[Cu(H2O)6]²⁺ in aqueous solution, octahedral, spin multiplicity 2; B3LYP-D4/C-PCM with no outer waters; O–H bond length for the most positively charged H 0.973 angstrom; ZPVE 385.2 kJ/mol; symmetric Cu–L stretch frequency (harmonic) 373 cm^-1; coordination number of Cu 6
Si/Ce co-substituted Pca2₁ HfO2 (Si on 6.25% of cation sites, Ce on 6.25% of cation sites), fully relaxed, single Hf28Si2Ce2O64 SQS; DFT (LDA) (remark: not checked against measurements); calculated E_gap (counting any defect levels) 2.29 eV
slab model of the monoclinic ZrO2 (100) surface (P21/c, free-standing, 6 cation layers), ε∥ = -3% (biaxial), no surface passivation; r²SCAN+rVV10 (remark: the same calculation in HSE06 missed its lab check; the k-mesh can miss a band edge); ionisation energy from the bulk band edge (mean of both faces) 7.69 eV
amorphous SiO2 with 4.1 OH per nm², band of the O-H stretch of OH bonded to Si (2 modes per cell) at the reacting site before the step O-H* + SiH2I2 → O-SiH2I* + HI, 1.5 nm² cell; rev-vdW-DF2 (remark: such values missed their lab check in r2SCAN+rVV10; one small patch, and a learned potential made the glass); intensity-weighted average harmonic wavenumber 3716 cm^-1
beta-N4Si3 [P63/m], Si-site B, charge 0, spin 1/2, about Cs symmetry, nucleus: Si with 4 N at 1.73 to 1.76 Å, 3.25 Å from the atom with the most spin, mean of 2 alike; DFT-HSE06 (remark: the isotropic part lacks core polarization); isotropic ²⁹Si hyperfine parameter A_iso 4.41 MHz; ²⁹Si anisotropic HFCC A_aniso (A∥ = A_iso + 2A_aniso) -0.52 MHz
gas-phase dissociative ionization e⁻ + GaF3(NCMe) → GaF3⁺ + MeCN + 2 e⁻, NCMe: acetonitrile; ωB97M-V//ωB97X-D3(BJ) (remark: not checked against measurements); thermodynamic threshold (T = 0 K) 14.98 eV
MoOI4 on the Si-terminated (110) surface of Mo3Si; rev-vdW-DF2 (remark: this method missed its lab check on binding energies); harmonic Gibbs free energy of adsorption at 10 Pa and 200 °C -2.77 eV; harmonic Gibbs free energy of adsorption at 10 Pa and 300 °C -2.47 eV; harmonic Gibbs free energy of adsorption at 10 Pa and 400 °C -2.17 eV
reaction MoOCl4* + Si* → MoOCl3* + SiCl* on Mo/Si-terminated tetragonal MoSi2(110); rev-vdW-DF2 (remark: the barrier may be too low, as DFT didn't follow the whole path); dTS(Mo-Cl), breaking bond 3.35 angstrom; transition-state Cl–Si distance for the bond being formed 2.70 angstrom; magnitude of the imaginary frequency at the transition state in the rigid-slab approximation 101 cm^-1; net Bader charge of the adsorbate at the transition state -1.96 e; zero-point energy contribution to the forward activation barrier 0.00 eV
hydroxylated m-HfO2(-111) with 2.3 terminal and 2.3 bridging OH groups per nm², reaction O-H* + MoF6 → O-MoF5* + HF (first ligand exchange), in-plane supercell area 1.31 nm²; rev-vdW-DF2//r²SCAN+rVV10 (remark: r2SCAN+rVV10 missed its lab check on barriers; other bonds change too); activation barrier from the adsorbed state 0.76 eV; apparent activation energy (TS relative to the separated reactants) -1.34 eV; reverse reaction barrier relative to the adsorbed product state 0.55 eV
the gas-phase reaction SiCl(CH3)3 + cyclo[OSiH2OSiH2] → Si(CH3)3(OSiH2OSiH2Cl), second reactant: a molecular model of a siloxane ring of two Si; surface modeled: silica; ωB97X-D3(BJ); distance between the Si and Cl atoms of the reacting bond in the first reactant 2.08 angstrom; BO_Mayer(Si–Cl) of the reacting bond in reactant 1 1.09; Hirshfeld charge q_Si in reactant 1 0.39 e; r(Si-O) for the reacting bond of reactant 2 1.68 angstrom; Mayer's bond order for the reacting silicon-oxygen bond in the second-listed reactant 1.06; q_Hirshfeld(Si) at the reaction site in reactant 2 0.5 e
Ru(0001) (clean surface), reaction Hf(OiPr)4 → C12H27HfO4* + H* (by C-H scission; Hf(OiPr)4 = tetraisopropoxohafnium) at a full inhibitor layer of (dimethylamino)trimethylsilane (bound by SiMe3(NMe2) → SiC5H14N* + ½ H2; 1.9 per nm²), less one molecule per cell,, at a gas pressure of 10 Pa, in a 1.57 nm² simulation cell; transition-state theory on rev-vdW-DF2//r²SCAN+rVV10 (remark: not checked against measurements; assumes that the H is carried off; with estimated vibrations); log₁₀ of the net reaction rate per surface site (s⁻¹) at 150 °C, side reactions ignored 3.3; log₁₀ of the net reaction rate per surface site (s⁻¹) at 250 °C, side reactions ignored 3.6; log₁₀ of the net reaction rate per surface site (s⁻¹) at 350 °C, side reactions ignored 2.5
SiO2/Si(001) interface, Si atom (bonded to 1 F at 1.61 Å and 3 Si at 2.33 to 2.43 Å; bonded to the added F; 0.8 Å into the Si from the interface) at a Si dangling bond (backed by three Si) with added F (charge 0; at the interface) in a stack; PBEsol ΔSCF on HSE06 geometries (remark: atoms' shifts narrowly missed their lab check; one small model of the interface; the frozen core made Si's shifts 12% too large in test molecules); ΔEB(Si 2p) referenced to the mean EB inside the Si without the defect 0.96 eV; Si 2p core-level shift in the initial-state approximation, relative to the average for atoms inside the silicon in the absence of the defect 0.65 eV; final-state contribution to the Si 2p core-level shift relative to the mean line inside defect-free Si 0.31 eV
AlBr2Cl on the Al-terminated (110) surface of Al3Ti; detailed balance with unit sticking on r²SCAN+rVV10//rev-vdW-DF2 (remark: the same calculation in rev-vdW-DF2 missed its lab check on binding energies); log10 of the desorption rate constant in s⁻¹ at 200 °C -5.9; log10 of the desorption rate constant in s⁻¹ at 300 °C -1.9; log10 of the desorption rate constant in s⁻¹ at 400 °C 0.8
CH2CN adsorbed on W(110); rev-vdW-DF2; q_ads (Bader) -1.51 e; work function shift on adsorption at 1 adsorbate per 1.14 nm² -0.13 eV; largest harmonic frequency of the adsorbed species 3070 cm^-1
Si0.5Ge0.5(100)-(2×1), with one H on each dimer atom, then modified (added HF: 3.3 per nm²), recoil ejection of GeH2 from the surface, kick along the outward normal to the group GeH2 as a whole, which has 2 Ge-Si bonds to the surface and whose Ge lies 3.16 Å below the highest atom, 1.22 nm² cell at 0 K, one trajectory after a recoil of 6.368 eV; r²SCAN molecular dynamics; restoring force on the GeH2 group at t = 13.3 fs 2.91 eV/Å; restoring force on the GeH2 group at t = 28.3 fs 3.54 eV/Å; restoring force on the GeH2 group at t = 46.3 fs 3.49 eV/Å; restoring force on the GeH2 group at t = 74.8 fs 2.32 eV/Å; restoring force on the GeH2 group at t = 141.7 fs 0.06 eV/Å; restoring force on the GeH2 group at t = 222.34 fs 0.01 eV/Å
rock salt Al0.67Sc0.33N with Y on 8.33% of the cation sites, stress-free, one quasi-random Al28Sc16Y4N48 cell; DFT-r2SCAN (remark: the same calculation in r2SCAN+rVV10 missed its lab check); relative energy with respect to the wurtzite phase 170.9 meV per formula unit
the gas-phase dissociation Ge(allyl)Cl3 → Ge(allyl)Cl2 + Cl; r²SCAN-D4//ωB97X-D3(BJ) (remark: not checked against measurements); bond dissociation energy (BDE) at 0 K 3.84 eV
clean CoSi2(111) surface with Si–Co–Si trilayer termination, intact adsorbed SiH2(NEt2)2, coverage 0.91 × 10¹⁴ cm⁻²; r²SCAN on r²SCAN+rVV10 geometries (remark: partly dissociated, with a bond stretched by over 18%; at best metastable, as a reacted form is lower); work function Φ of the adsorbate/substrate system 3.86 eV
amorphous InGaZnO4 quenched at 3 K/ps, O atom (bonded to 2 In, 1 Ga and 1 Zn; 2.99 Å from the defect) at an O vacancy (charge +2; the missing O was bonded to 2 In and 2 Ga; nearest metals Ga at 2.0 Å, Ga at 2.3 Å, In at 2.5 Å, In at 2.5 Å and Ga at 3.0 Å); HSE06 on r²SCAN geometries (remark: such values missed their lab check; a learned potential made the glass); oxygen-17 quadrupolar coupling C_Q -1.33 MHz
the gas-phase addition MoOF4 + BCl3 → Mo(BCl2O)ClF4; r²SCAN-D4//ωB97X-D3(BJ) (remark: not checked against measurements); enthalpy of reaction at 298 K -16.6 kJ/mol
gas-phase reaction Si(CH3)2(N(CH3)2)2 + Si(OCH3)(OSiH3)3 → Si(CH3)2(OCH3)(N(CH3)2) + Si(OSiH3)3(N(CH3)2), second reactant: a molecular model of a methoxy group; surface modeled: silica; transition-state theory with Eckart tunneling on ωB97M-V//ωB97X-D3(BJ) (remark: not checked against measurements; part of the path wasn't followed, so the barrier may be higher); common logarithm of the high-pressure limiting rate coefficient in cm³ molecule⁻¹ s⁻¹ at 100 °C -30.3; common logarithm of the high-pressure limiting rate coefficient in cm³ molecule⁻¹ s⁻¹ at 200 °C -28.0; common logarithm of the high-pressure limiting rate coefficient in cm³ molecule⁻¹ s⁻¹ at 300 °C -26.4; common logarithm of the high-pressure limiting rate coefficient in cm³ molecule⁻¹ s⁻¹ at 400 °C -25.3
the gas-phase dissociative ionization e⁻ + BH2I → BH2⁺ + I + 2 e⁻; B2GP-PLYP-D3(BJ)//ωB97X-D3(BJ) (remark: not checked against measurements); thermodynamic threshold (T = 0 K) 11.83 eV
gas-phase dissociation SiMe2Br2⁺ → SiMe2Br⁺ + Br; ωB97M-V//ωB97X-D3(BJ) (remark: not checked against measurements); E_diss at 0 K 1.01 eV
CH3O adsorbate layer on the Si termination of HfSi(210) (axis convention b < c < a), slab cell with a surface area of 1.07 nm²; optB88-vdW//rev-vdW-DF2 (remark: not checked against measurements; the surface itself rearranges; lies above a mixture of thinner and denser layers in rev-vdW-DF2; may be far too high, as forms that rebuild the surface were set aside); E_f/adsorbate (mean) at 13.1 per nm², gas references CH4, H2O and H2 0.64 eV